Simulation summary

r2SCAN-D4/SMD//B3LYP-D4 predicts that the aqueous cleavage of the Si-P bond of SiH2(OH)-PH2 (a cluster model of phosphorus-doped silicon) by HF with H3O⁺ (3 further explicit waters, etchant at 1 mol/L, its parts already together, associative path) (remark: this method missed its lab check; the change with temperature is unreliable) has a log10 of the reaction rate per bond in 1/s from the Eyring equation at 80 °C with the preassociated etchant complex at 1 M of 3.9. r2SCAN on HSE06 geometries predicts that substitutional F on the O site paired with substitutional La on the Hf site in monoclinic hafnium oxide in P2$_{1}$/c, #14 (charge +1, spin 1/2, on the O site with 3 Hf at a mean 2.08 Å, about C1 symmetry, nucleus: La with 6 O at 2.28 to 2.43 Å and 1 F at 2.32 Å, part of the defect, 2.35 Å from the atom with the most spin) (remark: the isotropic part lacks core polarization) has an isotropic hyperfine constant a$_{iso}$ of ¹³⁹La of 134 MHz and a b(¹³⁹La) (A∥ = a$_{iso}$ + 2b) of 44.4 MHz. rev-vdW-DF2 predicts that Rh(CH2CHCHCH2)Cp adsorbed on Rh(211) precovered with 7.9 O per nm² (1.78 nm² cell) has a shortest bond between an Rh atom of the adsorbate and an Rh atom of the surface of 2.59 Å, a shortest interfacial C–Rh bond, adsorbate C to surface Rh of 2.14 Å, a maximum C-C bond length within the adsorbate of 1.49 Å and a maximum Rh–C bond distance in the adsorbate of 2.33 Å. optB88-vdW//rev-vdW-DF2 gives the reaction SiH2Cl2* → SiHCl2* + H* on Si-terminated CoSi2(111) precovered with 0.7 iPr-dad per nm² (1.49 nm² cell, iPr-dad: 1,4-diisopropyl-1,4-diazabutadiene) (remark: the same calculation in rev-vdW-DF2 missed its lab check on clean surfaces' barriers; the saddle is mainly another motion than the bond's breaking; the clean surface's cell may differ in width; the clean surface's value is doubtful) a ΔE$_{TS}$ relative to the clean surface (gas-phase reference for both) of -0.08 eV. HSE06 gives interstitial Co (Co$_\text{i}$) diffusion in C-type scandium oxide (path: the lowest for long-range travel, charge +1) (remark: not checked against measurements) an E$_{m}$ of 1.57 eV and a migration volume (positive if pressure raises the barrier) of 4.3 Å3. rev-vdW-DF2 predicts that the band of the bend of OH bonded to Hf and Si (mixed with the Si-O stretch of O bonded to Hf and Si; the higher in wavenumber of 2 such; one mode per cell) at the reacting site after the step (O)2HfCl2* + H2O → (O)2HfCl(OH)* + HCl (earlier: HfCl4 binds at O-H and loses Cl as HCl, then the grafted group loses Cl as HCl to another O-H) on amorphous SiO$_{2}$ surface with 4.1 OH groups per nm² (1.5 nm² cell) (remark: such values missed their lab check in r2SCAN+rVV10; one small patch, and a learned potential made the glass; the product may have lower forms) has a ν̃_harm of 983 cm⁻¹. PBEsol on r2SCAN geometries gives an added Fe atom in a-Al$_{2}$O$_{3}$ (charge +2, Fermi level at mid-gap, mean over cells' lowest sites) (remark: not checked against measurements; a learned potential made the glass; the glass settled further in some cells) a formation energy in the Fe-rich limit (bulk Fe reference) of 1.74 eV and a solution energy relative to an isolated Fe atom of -3.92 eV. r2SCAN ΔSCF on HSE06 geometries predicts that an N atom (bonded to 3 Si at 1.66 to 1.76 Å; 5.3 Å from the defect's centre; 5.4 Å into the amorphous Si3N4 from the interface at the metal face (0001) of Al0.25Ga0.75N) at an N vacancy (charge -1; 3.7 Å into the amorphous Si3N4 from the interface at the N face (000-1) of Al0.25Ga0.75N) in a stack of Si3N4 on the polar faces of Al0.25Ga0.75N (remark: atoms' shifts narrowly missed their lab check; one small model of the interface) has a N 1s core-level shift relative to the same atom in the defect-free structure of -0.10 eV.